Sr2TaNbO6 (P4/mmm), neutral Nb-on-Sr antisite, 40-atom cell, from the pure elements
functional: PET-OMat-S (machine-learned potential)
formation energy: 4.88 eV